Simulation summary

Crystal; Symmetry; Functional; Elastic modulus C44 [GPa]; Poisson's ratio ν_H in the Hill approximation; Longitudinal sound velocity v_l (polycrystalline) [km s⁻¹]; S-wave velocity of the polycrystalline material [km s⁻¹]; Elastic Debye temperature θ_D [K]
TaPtNi2; P4/mmm; EAM (force field); 108.7; 0.365; 4.184; 1.931; 274.8